When Pb$_5$S$_4$Te in R-3m, #166 (+2% (11-20) biaxial strain, out-of-plane dimension fixed) is calculated with r2SCAN meta-GGA, the ΔE vs. the undeformed cell is 8.415 meV atom⁻¹ and the average of the two in-plane principal stresses (tension taken as positive) is 2.284 GPa. When MoP2 in Cmc21 (-1% biaxial strain in the (100) plane) is calculated with PET-MAD-S 1.6 (machine-learned potential), the ΔE vs. the undeformed cell is 3.155 meV atom⁻¹ and the average of the two in-plane principal stresses (tension taken as positive) is -3.546 GPa. When Zr4RuCu in Cmmm (-1% biaxial strain in the (100) plane) is calculated with PET-OMAD-S (machine-learned potential), the ΔE vs. the undeformed cell is 1.991 meV atom⁻¹ and the average of the two in-plane principal stresses (tension taken as positive) is -1.767 GPa. When InGaS$_2$Se in Cm, #8 (+2.25% (001) biaxial strain, out-of-plane dimension fixed) is calculated with r2SCAN meta-GGA, the ΔE vs. the undeformed cell is 6.047 meV atom⁻¹ and the average of the two in-plane principal stresses (tension taken as positive) is 1.621 GPa. We ran r2SCAN+D3(BJ) on Zr$_3$S$_3$Se$_2$Te in Cm, #8 (under biaxial strain of +0.75% in the (001) plane) and found that its ΔE vs. the undeformed cell is 1.215 meV atom⁻¹ and its average of the two in-plane principal stresses (tension taken as positive) is 1.018 GPa. We ran DFT (PBEsol) on β-TeO$_3$ (-4.5% (11-20) biaxial strain, out-of-plane dimension fixed) and found that its ΔE vs. the undeformed cell is 51.07 meV atom⁻¹ and its average of the two in-plane principal stresses (tension taken as positive) is -17.18 GPa. We ran PET-MAD-S 1.6 (machine-learned potential) on BiO$_2$ in C2/c, #15 (+2% strain applied along the [001] axis) and found that its ΔE vs. the undeformed cell is 1.811 meV atom⁻¹ and its uniaxial normal stress (compression negative) is 1.944 GPa. When RbLiSnCl$_6$ in P312, #149 (under biaxial strain of +0.8% in the (0001) plane) is calculated with DFT (PBEsol), the ΔE vs. the undeformed cell is 0.314 meV atom⁻¹ and the average of the two in-plane principal stresses (tension taken as positive) is 0.212 GPa. We ran DFT (PBEsol) on Na2InGaH4 in Amm2 (+2.4% uniaxial strain along [001], other dimensions held) and found that its ΔE vs. the undeformed cell is 1.107 meV atom⁻¹ and its uniaxial normal stress (compression negative) is 0.924 GPa. When Ca$_3$AlO in Pm-3m, #221 (+0.5% strain applied along the [110] axis) is calculated with DFT (PBEsol) (remark: doubtful: the k-mesh, or the interpolation on it, may be too coarse), the ΔE vs. the undeformed cell is 0.154 meV atom⁻¹ and the uniaxial normal stress (compression negative) is 0.455 GPa. We ran r2SCAN meta-GGA on SrCdCu$_4$O$_6$ in Pmm2, #25 (+3.6% (001) biaxial strain, out-of-plane dimension fixed) (remark: doubtful: two programs disagree under PBEsol) and found that its ΔE vs. the undeformed cell is 30.39 meV atom⁻¹. When zinc-blende InSb in F-43m (+3% biaxial strain in the (111) plane) is calculated with TPSS, the ΔE vs. the undeformed cell is 13.89 meV atom⁻¹ and the average of the two in-plane principal stresses (tension taken as positive) is 2.220 GPa. When wurtzite CdSe (under biaxial strain of -1% in the (11-20) plane) is calculated with bond-order (force field), the ΔE vs. the undeformed cell is 1.319 meV atom⁻¹ and the average of the two in-plane principal stresses (tension taken as positive) is -0.861 GPa. We ran DFT (PBEsol) on MgZn3O4 in Cmmm (-2.4% uniaxial strain along [100], other dimensions held) and found that its ΔE vs. the undeformed cell is 5.629 meV atom⁻¹ and its uniaxial normal stress (compression negative) is -7.556 GPa. When YAlO$_3$ in P3m1, #156 (under biaxial strain of -3% in the (0001) plane) is calculated with r2SCAN meta-GGA, the ΔE vs. the undeformed cell is 24.04 meV atom⁻¹ and the average of the two in-plane principal stresses (tension taken as positive) is -10.68 GPa. When SnSi$_3$ in P-4m2, #115 (-3% strain applied along the [100] axis) is calculated with PET-MAD-S 1.6 (machine-learned potential), the ΔE vs. the undeformed cell is 7.841 meV atom⁻¹ and the uniaxial normal stress (compression negative) is -3.478 GPa. When HfGe$_2$ in Cmcm, #63 (-1% strain applied along the [001] axis) is calculated with MACE-MPA-0 (machine-learned potential), the ΔE vs. the undeformed cell is 1.013 meV atom⁻¹ and the uniaxial normal stress (compression negative) is -1.807 GPa. We ran BEEF-vdW on Rb$_4$KH$_5$ in R-3m, #166 (-3% (0001) biaxial strain, out-of-plane dimension fixed) and found that its ΔE vs. the undeformed cell is 5.133 meV atom⁻¹ and its average of the two in-plane principal stresses (tension taken as positive) is -0.957 GPa. We ran r2SCAN meta-GGA on wurtzite BP (under biaxial strain of +1.5% in the (11-20) plane) and found that its ΔE vs. the undeformed cell is 7.408 meV atom⁻¹ and its average of the two in-plane principal stresses (tension taken as positive) is 6.591 GPa. When wurtzite BeO (+1% strain applied along the [1-100] axis) is calculated with DFT (PBEsol), the ΔE vs. the undeformed cell is 0.831 meV atom⁻¹ and the uniaxial normal stress (compression negative) is 3.875 GPa. When kesterite-type Cu$_2$ZnSnS$_4$ (under biaxial strain of +2.4% in the (001) plane) is calculated with r2SCAN+SOC, the ΔE vs. the undeformed cell is 5.867 meV atom⁻¹ and the average of the two in-plane principal stresses (tension taken as positive) is 1.939 GPa. We ran PET-MAD-S 1.6 (machine-learned potential) on CdZnSeTe in P3m1, #156 (under biaxial strain of -3% in the (0001) plane) and found that its ΔE vs. the undeformed cell is 14.28 meV atom⁻¹ and its average of the two in-plane principal stresses (tension taken as positive) is -2.753 GPa. When MgZnO$_2$ in P-3m1, #164 (+1% strain along the [0001] axis, no transverse cell relaxation) is calculated with PET-OMat-S (machine-learned potential), the ΔE vs. the undeformed cell is 0.916 meV atom⁻¹ and the uniaxial normal stress (compression negative) is 2.948 GPa. When ZnS in P3m1 (-1% biaxial strain in the (10-10) plane) is calculated with Stillinger-Weber (force field), the ΔE vs. the undeformed cell is 1.291 meV atom⁻¹ and the average of the two in-plane principal stresses (tension taken as positive) is -1.103 GPa. When In$_2$TiF$_6$ in C2/m, #12 (strained +1.5% in shear between [001] and [010]) is calculated with PET-MAD-S 1.6 (machine-learned potential), the ΔE vs. the undeformed cell is 0.056 meV atom⁻¹ and the shear stress component is 0.026 GPa. We ran SCAN on lithium niobate-type MgTiO$_3$ (-1% strain applied along the [0001] axis) and found that its ΔE vs. the undeformed cell is 0.834 meV atom⁻¹ and its uniaxial normal stress (compression negative) is -2.563 GPa. When Sr4Ti3O10 in I4/mmm (-1% biaxial strain in the (001) plane) is calculated with PET-OMAD-S (machine-learned potential), the ΔE vs. the undeformed cell is 2.514 meV atom⁻¹ and the average of the two in-plane principal stresses (tension taken as positive) is -3.313 GPa. We ran PET-OMat-S+D3(BJ) (machine-learned potential) on marcasite-type RuAs2 in Pnnm (+3% uniaxial strain along [001], other dimensions held) and found that its ΔE vs. the undeformed cell is 10.69 meV atom⁻¹ and its uniaxial normal stress (compression negative) is 6.563 GPa. We ran PET-MAD-S 1.6 (machine-learned potential) on Al5P2As3 in I-4m2 (+2% biaxial strain in the (110) plane, other dimensions held) and found that its ΔE vs. the undeformed cell is 8.660 meV atom⁻¹ and its average of the two in-plane principal stresses (tension taken as positive) is 3.031 GPa. We ran optPBE-vdW on CaBeF$_4$ in I4$_1$/a, #88 (strained +3.6% in shear between [110] and [001]) and found that its ΔE vs. the undeformed cell is 1.994 meV atom⁻¹ and its shear stress component is 1.574 GPa. When CdCN$_2$ in R-3m, #166 (+1.5% strain applied along the [11-20] axis) is calculated with optB86b-vdW, the ΔE vs. the undeformed cell is 0.586 meV atom⁻¹ and the uniaxial normal stress (compression negative) is 1.142 GPa. We ran DFT-LDA on Cu$_2$ZnSiSSe$_3$ in Cm, #8 (+1.6% (001) biaxial strain, out-of-plane dimension fixed) and found that its ΔE vs. the undeformed cell is 5.469 meV atom⁻¹ and its average of the two in-plane principal stresses (tension taken as positive) is 2.702 GPa.